Computed values

Within r2SCAN, Ba2 Ca1 O6 Ru1 (space group No. 225) is found to have a density of 5.85 g/cm3, an energy above the lowest-energy combination of other phases of -15 meV per atom, an energy of cohesion of 5.38 eV atom⁻¹ and a density of states at the Fermi energy of 0.60 per eV per atom.